First-principles data

We ran r²SCAN+U on triclinic CdNiF5 (P-1) and found that its max. atomic moment is 0.93 μB, its magnetic polarization J is 0.00 T and its energetic preference for ferromagnetism over the lowest-lying alternative ordering is -17 meV per magnetic atom.